{"compound": "amorphous ternary oxide containing gallium and zinc in a mole ratio of 1 to 1", "system": "Zn atom (bonded to 4 O at 1.94 to 2.06 Å), defect-free, quenched sample 6", "method": "LAK on r²SCAN geometries", "remark": "such values missed their lab check; a learned potential made the glass", "C_Q(⁶⁷Zn) [MHz]": -14.2}
{"compound": "amorphous ternary oxide containing gallium and zinc in a mole ratio of 5 to 1", "system": "Zn atom (bonded to 5 O; 3.25 Å from the defect) at interstitial H (charge +1; as a hydroxyl; nearest metals Ga at 2.5 Å, Ga at 2.5 Å, Ga at 2.8 Å, Zn at 3.1 Å and Zn at 3.3 Å)", "method": "HSE06 on r²SCAN geometries", "remark": "such values missed their lab check; a learned potential made the glass", "C_Q(⁶⁷Zn) [MHz]": 19.6}